Calculated properties

- Rb2NaReO5 [I4mm]: DFT (r2SCAN) heat of formation -1.9 eV per atom